Formula; System; Method; Remark; Result
bare Cu(100); ordered monolayer of the carboxylic acid C19H38O2 (R-COOH → RCOO* + ½ H2, R = octadecyl), 3.94 molecules per nm², 1 per cell; rev-vdW-DF2; "this kind of calculation missed its lab check; such changes were mostly too negative"; work function change upon coating -0.86 eV
α-Al₂O₃(0001) hydroxylated to 15.3 bridge-bonded OH per nm²; ordered monolayer of the silanetriol C12H12O3Si (O-H* + R-Si(OH)3 → O-Si(OH)2R* + H2O, R = biphenyl-4-yl), 5.11 molecules per nm², 2 per cell; r²SCAN+rVV10 on rev-vdW-DF2 geometries; "this kind of calculation missed its lab check; such changes were mostly too negative; the silanes aren't cross-linked"; vacuum level shift ΔE_vac on coating, excluding band bending 1.08 eV
clean (001) surface of monoclinic HfO₂; ordered monolayer of the carboxylic acid C7H6O2 (R-COOH → RCOO* + H*, R = phenyl, H* on a surface anion), 3.79 molecules per nm², 2 per cell; BEEF-vdW on rev-vdW-DF2 geometries; "this kind of calculation missed its lab check; such changes were mostly too negative; includes a rearrangement of the surface"; vacuum level shift ΔE_vac on coating, excluding band bending -2.23 eV